{"compound": "HfZr2S4Se2", "space_group": "P3m1", "system": "La substituting for Hf, 1 in 4", "method": "HSE06+D3(BJ)", "remark": "doubtful", "calculated widest gap near the Fermi level [eV]": 1.211, "net spin moment of the cell [μB]": 0.000, "largest spin moment on one atom [μB]": 0.000}
{"compound": "Sc2ZrO(100) surface", "space_group": "Cmmm", "system": "9.5 Å film", "method": "HSE", "work function [eV]": 3.55}
{"compound": "Mg2FeTaO6", "space_group": "R3", "system": "Cl substituting for O (site 1 of 2), 2.38% Cl", "method": "GGA-PBEsol", "remark": "not the ground state; doubtful: the cell isn't fully relaxed", "net spin moment of the cell [μB]": 34, "largest spin moment on one atom [μB]": 3.780}
{"compound": "Sc4Ni5Zn(110) surface", "space_group": "P4/mmm", "system": "4.4 Å film", "method": "PET-OMat-S (machine-learned potential)", "surface energy [J/m²]": 1.14}
{"compound": "RuB", "space_group": "P-6m2", "method": "r²SCAN", "formation energy [eV per atom]": -0.36}
{"compound": "Ti4FeNi", "space_group": "P4/mmm", "method": "GGA-PBEsol", "bulk modulus [GPa]": 160}
{"compound": "LuNbO4", "space_group": "C2/m", "system": "(001) surface, 13.5 Å film", "method": "HSE12", "ionization potential [eV]": 8.75}
{"compound": "ScInSe2", "space_group": "R-3m", "method": "TASK", "hole mass (harmonic mean over directions) [m_e]": 0.241}